According to r2SCAN, Li substituting for Ag in AgAl6 [R-3m] (1 in 4) has a cell parameter a of 2.852 Å, a c-axis length of 47.75 Å, an average bond length at the dopant site (12 nearest neighbors) of 2.829 Å and a volume change per atom of -0.664 %.
At the r2SCAN+D3(BJ) level, Ga2SeS [Cm] shows a cell parameter a of 19.04 Å, a lattice parameter b of 3.668 Å and a c-axis length of 8.209 Å.
According to r2SCAN, a substitutional Sn impurity at the Al site (SnAl) (next to 2 Co and 6 Fe) in orthorhombic FeCoAl2 [Pmma] (sublattice concentration 1/16) (remark: doubtful: the cells may be in different spin or electronic states, so their differences needn't come from the stated change) has a cell parameter a of 4.093 Å, a lattice parameter b of 2.869 Å, a c-axis length of 8.194 Å, an average bond length at the dopant site (8 nearest neighbors) of 2.556 Å and a volume change per atom of 5.268 %.
According to r2SCAN, tetragonal Mg3HfAu4 [P4/mmm] has a cell parameter a of 3.257 Å, a c-axis length of 13.57 Å, a calculated density of 11.99 g/cm3, a mean nearest-neighbor separation of 2.850 Å and a shortest nearest-neighbor distance of 2.823 Å.